Calculated properties

[M11-L] Al₅PAs₂Sb₂ [I4̄m2, tetragonal]: mean electron effective mass = 0.28 electron masses
[r2SCAN] NaAgI₆ [P1̄, triclinic], -0.75% (001) biaxial strain: mean electron effective mass = 1.11 electron masses
[HSE06] CsK2Cu3C6 [C2/m]: mean electron effective mass = 0.54 electron masses
[r2SCAN] LiGaSTe [Cc, monoclinic] (remark: doubtful): mean electron effective mass = 0.53 electron masses
[HSE06] NaCuCdS₂ [P3m1, trigonal]: mean electron effective mass = 0.21 electron masses
[HSE06+D3] C₂₄H₁₆S₂ [P2₁/c, monoclinic], pressurized to 1 GPa: mean electron effective mass = 1.93 electron masses
[vdW-DF] YCrO₃ (yttrium chromite) [Pnma, orthorhombic], uniaxially strained by +1.6% along [100], zero transverse strain (remark: not the ground state; doubtful: the result may have an error that comes from the set-up or the analysis): mean electron effective mass = 2.15 electron masses
[PBEsol] Cs2TlAlCl6 [Fm-3m]: mean electron effective mass = 0.43 electron masses
[HSE06] Sr₂AgO₂Cl [R3̄m, rhombohedral]: mean electron effective mass = 0.62 electron masses
[r2SCAN+rVV10] Kr (krypton) [P6₃/mmc, hexagonal], pressurized to 4 GPa: mean electron effective mass = 0.37 electron masses [experiment: Kr (solid, Fm-3m) at ambient pressure: electron mass 0.5 m_e (from Wannier series of methyl iodide impurity, impurity absorption spectra)]
[TASK] LiSr₂AuO₄ [P4/mmm, tetragonal], -2% (001) biaxial strain: mean electron effective mass = 1.51 electron masses
[PBEsol] Tl₂SeCl₄Br₂ [I4/mmm, tetragonal], +1.5% (001) biaxial strain: mean electron effective mass = 0.43 electron masses
[PBEsol] Na₂TlCl₅ [I4mm, tetragonal]: mean electron effective mass = 0.54 electron masses
[HSE12] Rb₂LiScH₆ [Fm3̄m, cubic]: mean electron effective mass = 0.73 electron masses
[MS1] Zn2TiSe4 [I-42m]: mean electron effective mass = 0.59 electron masses
[HSE06] RbTiPO₅ [Pna2₁, orthorhombic], pressurized to 10 GPa (remark: doubtful): mean electron effective mass = 1.97 electron masses
[LDA] HgInTeI [P3m1, trigonal], +0.8% (0001) biaxial strain: mean electron effective mass = 0.12 electron masses
[MVS] CO₂ (carbon dioxide) [P4₂/mnm, tetragonal]: mean electron effective mass = 0.71 electron masses
[AM05] CsHgTlCl₆ [P312, trigonal]: mean electron effective mass = 0.89 electron masses
[rVV10] monoclinic tetrathiafulvalene (C₆H₄S₄), +1.5% (001) biaxial strain (remark: doubtful): mean electron effective mass = 1.68 electron masses
[LDA] Zr₃TiSe₈ [P4̄3m, cubic] (remark: doubtful: the gap is so narrow that the bands may be inverted): mean electron effective mass = 0.37 electron masses
[rVV10] Rh₂I₅Br [Cm, monoclinic]: mean electron effective mass = 0.80 electron masses
[r2SCAN+D3(BJ)] O1-NiO2 [P-3m1], +1.12% shear strain between [11-20] and [1-100] (remark: doubtful): mean electron effective mass = 0.79 electron masses
[r2SCAN] NaCdI3 [R-3]: mean electron effective mass = 0.32 electron masses